First-principles data

ordered Sc0.2In0.8N (P3m1, No. 156) by r²SCAN => density 6.24 g/cm³, energy above competing phases 48 meV/atom, cohesive energy 4.22 eV/atom, states at Fermi level 0.02 per eV per atom